First-principles data

| Compound | System | Method | Remark | Principal ¹⁹F hyperfine value (smallest in size) [MHz] | Principal ¹⁹F hyperfine value (middle in size) [MHz] | Principal ¹⁹F hyperfine value (largest in size) [MHz] | Core-polarization part of the isotropic ¹⁹F hyperfine coupling [MHz] |
|---|---|---|---|---|---|---|---|
| monoclinic zirconia | (F_O + F_O) complex, charge +1, spin 1/2, on the O site with 3 Zr at a mean 2.09 Å and the O site with 3 Zr at a mean 2.09 Å, about C1 symmetry, nucleus: F with 3 Zr at 2.15 to 2.29 Å, part of the defect, 2.21 Å from the atom with the most spin | DFT-HSE06 | in a test radical the isotropic part was over 25% off the all-electron value | -17.5 | -20.8 | 54.0 | -12.8 |